Simulation summary

Within LDA, a neutral In vacancy (next to 1 P and 3 Sb) in In2PSb (space group P3m1) (36-atom cell, from the pure elements) (remark: doubtful: it includes the strain energy of another functional's geometry) is found to have a formation energy of 1.96 eV.
Within PBE, a neutral Ta vacancy defect (VTa) (site 1 of 2) in Ta₂WMoC₄ (space group Amm2, orthorhombic) (24-atom cell, from the pure elements) (remark: doubtful: it includes the strain energy of another functional's geometry) is found to have a formation energy of 4.81 eV.
A neutral Zr vacancy defect (VZr) (8-fold site) in Zr₃TiO₈ (space group I4̄2m, tetragonal) (24-atom cell, from the pure elements) was studied in PBE (remark: doubtful), where its formation energy equals 16.02 eV.
A neutral Mg vacancy (site 1 of 6) in MgAg (space group P3m1) (48-atom cell, Mg-rich) was studied in PET-OMAD-S (machine-learned potential), where its formation energy equals 0.95 eV.
Within PET-OMat-S (machine-learned potential), a neutral As vacancy defect (VAs) (site 3 of 6) in InGaAs₂ (space group P1, triclinic) (24-atom cell, from the pure elements) is found to have a formation energy of 2.24 eV.
Within PET-MAD-S 1.6 (machine-learned potential), a neutral Ti vacancy defect (VTi) in TiC (titanium(IV) carbide) (space group R3̄m, rhombohedral) (under +3% of biaxial strain in the (111) plane, 32-atom cell, C-rich) is found to have a formation energy of 6.92 eV.
A neutral Ba vacancy defect (VBa) in rhombohedral barium metatitanate (35-atom cell, from the pure elements) was studied in PBE, where its formation energy equals 8.60 eV.
Within PBEsol+D3(BJ), a neutral Ge vacancy defect (VGe) in hexagonal germanium(IV) oxide (27-atom cell, Ge-rich) (remark: doubtful: it includes the strain energy of another functional's geometry) is found to have a formation energy of 11.19 eV.
Within PBEsol, a neutral C interstitial defect (Cᵢ) in MoIr (space group R3̄m, rhombohedral) (32-atom cell, Ir-rich) is found to have a formation energy of 0.76 eV.
Within PBEsol, a neutral O vacancy defect (VO) (site 1 of 4) in Sn₃GeO₈ (space group Pmmm, orthorhombic) (24-atom cell, from the pure elements) is found to have a formation energy of 4.12 eV.
A neutral Sc vacancy defect (VSc) in L12 scandium trialuminide (32-atom cell, Sc-rich) was studied in LDA, where its formation energy equals 2.68 eV.
Within PET-OMAD-S (machine-learned potential), a neutral Nb-on-Ta antisite (NbTa) (site 1 of 2) in TaNbN₂ (space group Pmm2, orthorhombic) (24-atom cell, from the pure elements) is found to have a formation energy of 0.02 eV.
Within PET-OMat-S (machine-learned potential), a neutral Fe vacancy defect (VFe) in L12 Pd₃Fe (space group Pm3̄m, cubic) (32-atom cell, Pd-rich) is found to have a formation energy of 0.91 eV.
Within PBE, a neutral Al-on-As antisite (AlAs) in Ga₂Al₂N₃As (space group P3m1, trigonal) (32-atom cell, from the pure elements) (remark: doubtful) is found to have a formation energy of -0.27 eV.
Within rev-vdW-DF2, a neutral S vacancy (site 3 of 3) in HfMoS3Te (space group P3m1) (24-atom cell, from the pure elements) is found to have a formation energy of 3.58 eV.
A neutral S vacancy defect (VS) in SrS₂ (strontium disulfide) (space group I4/mcm, tetragonal) (24-atom cell, S-rich) was studied in r2SCAN, where its formation energy equals 1.28 eV.
A neutral Ti vacancy defect (VTi) in Pb₃ZrTi₂O₉ (space group Cmm2, orthorhombic) (30-atom cell, from the pure elements) was studied in PBE (remark: doubtful), where its formation energy equals 12.05 eV.
A neutral Mn vacancy defect (VMn) in MnCl₂ (manganous chloride) (space group Ccce, orthorhombic) (24-atom cell, Mn-rich) was studied in vdW-DF-cx (remark: doubtful: it includes the strain energy of another functional's geometry), where its formation energy equals 2.95 eV.
A neutral Pt-on-Ni antisite (PtNi) in PtNi₂ (space group P3̄m1, trigonal) (27-atom cell, Pt-rich) was studied in PBE, where its formation energy equals -0.22 eV.
Within PBEsol, a neutral Mo vacancy defect (VMo) in WMo₂Si₆ (space group C222, orthorhombic) (36-atom cell, from the pure elements) is found to have a formation energy of 3.06 eV.
A neutral Ca-on-Ba antisite in Ba2CaOsO6 (space group Fm-3m) (30-atom cell, from the pure elements) was studied in PBEsol (remark: doubtful: it includes the strain energy of another functional's geometry), where its formation energy equals 0.94 eV.
Within SevenNet-l3i5 (machine-learned potential), a neutral Al-on-C antisite (AlC) in H-phase Ti₂AlC (32-atom cell, from the pure elements) is found to have a formation energy of 4.93 eV.
Within PBE+D3, a neutral Al vacancy defect (VAl) (4-fold site) in a sheet of CuAl₂S₄ (28-atom cell, from the pure elements) (remark: doubtful: it includes the strain energy of another functional's geometry) is found to have a formation energy of 2.71 eV.
A neutral Li vacancy (14-fold site) in Li2Ga (space group Cmcm) (36-atom cell, Ga-rich) was studied in r2SCAN, where its formation energy equals 0.25 eV.
A neutral I vacancy in LaIBr (space group P-6m2) (24-atom cell, from the pure elements) was studied in LDA (remark: doubtful: it includes the strain energy of another functional's geometry), where its formation energy equals 3.71 eV.
A neutral Ga vacancy defect (VGa) (site 1 of 2) in Ga₂AlAs₃ (space group P3m1, trigonal) (24-atom cell, from the pure elements) was studied in PBE (remark: doubtful), where its formation energy equals 3.16 eV.
Within PBE, a neutral W vacancy defect (VW) (next to 5 Mo and 3 W) in W₃Mo₅ (space group C2/m, monoclinic) (32-atom cell, Mo-rich) (remark: doubtful: it includes the strain energy of another functional's geometry) is found to have a formation energy of 2.91 eV.
A neutral W vacancy defect (VW) in Ta₂W (space group P4/mmm, tetragonal) (24-atom cell, W-rich) was studied in r2SCAN, where its formation energy equals 3.20 eV.
Within PBE, a neutral N interstitial in TiAl (space group P-6m2) (36-atom cell, Ti-rich) is found to have a formation energy of -1.72 eV.
A neutral Ga-on-In antisite (site 1 of 2) in In2AlGaS6 (space group R3) (30-atom cell, from the pure elements) was studied in PBE, where its formation energy equals 0.13 eV.
Within r2SCAN, a neutral Ca vacancy defect (VCa) in CaB₆ (calcium boride) (space group Pm3̄m, cubic) (56-atom cell, B-rich) is found to have a formation energy of 2.01 eV.
Within optB88-vdW, a neutral B interstitial defect (Bᵢ) in alpha-elemental gallium (32-atom cell, from the pure elements) (remark: doubtful: it includes the strain energy of another functional's geometry) is found to have a formation energy of 2.36 eV.